r2SCAN+rVV10, against HSE06's band edges run on MgHg2S3 (Imm2), Cu atom occupying a Hg lattice site (Cu_Hg) finished: acceptor level position above E_v = 0.90 eV, trap depth of the deepest defect level, relative to the nearest band edge = 0.64 eV
r2SCAN, against HSE06's band edges run on Rb2GeTe3O12 (R-3m), Rb monovacancy (V_Rb) finished: acceptor level position above E_v = 0.90 eV, trap depth of the deepest defect level, relative to the nearest band edge = 0.90 eV